First-principles data

r2SCAN run on InGaZnO4 (R3m) with Ti on 11.1% of the In sites (1.4×10²¹ cm⁻³), crystal with Ga and Zn in separate layers, periodic array of neutral dopants, at the undoped r2SCAN lattice, no spin-orbit coupling (remark: not checked against measurements; its carriers are neither clearly free nor bound) finished: mean energy of the second-lowest majority-spin Ti d level in the conduction band (above the valence band edge) = 3.33 eV, bottom of the second-lowest majority-spin Ti d level in the conduction band (above the valence band edge) = 3.33 eV, top of the second-lowest majority-spin Ti d level in the conduction band (above the valence band edge) = 3.34 eV, filling of the second-lowest majority-spin Ti d level in the conduction band = 0.0 %, share on Ti of the second-lowest majority-spin Ti d level in the conduction band = 75 %
TASK on r2SCAN geometries run on titanium-doped R3m InGaZnO4 with a dopant concentration of 3.1×10²¹ cm⁻³ (25% of the zinc sites), non-SOC calculation, crystal with distinct Ga and Zn layers, ordered array of charge-neutral dopants, undoped lattice constants from r2SCAN (remark: not checked against measurements; dopant states pin the Fermi level, so the carrier count is an estimate; the valence band edge is ill-defined) finished: mean energy of the second-lowest majority-spin Ti d level in the conduction band (above the valence band edge) = 6.12 eV, bottom of the second-lowest majority-spin Ti d level in the conduction band (above the valence band edge) = 5.50 eV, top of the second-lowest majority-spin Ti d level in the conduction band (above the valence band edge) = 7.77 eV, filling of the second-lowest majority-spin Ti d level in the conduction band = 0.0 %, share on Ti of the second-lowest majority-spin Ti d level in the conduction band = 60 %
r2SCAN run on Ti-doped β-Ga2O3 (C2/m, 4.17% of Ga sites substituted, 1.6×10²¹ cm⁻³), neutral dopant in a periodic supercell, site coordinated by 6 O, undoped r2SCAN lattice parameters, C_s site symmetry, without SOC (remark: not checked against measurements; dopant states pin the Fermi level, so the carrier count is an estimate) finished: mean energy of the second-lowest majority-spin Ti d level in the conduction band (above the valence band edge) = 4.45 eV, bottom of the second-lowest majority-spin Ti d level in the conduction band (above the valence band edge) = 4.30 eV, top of the second-lowest majority-spin Ti d level in the conduction band (above the valence band edge) = 4.70 eV, filling of the second-lowest majority-spin Ti d level in the conduction band = 0.0 %, share on Ti of the second-lowest majority-spin Ti d level in the conduction band = 83 %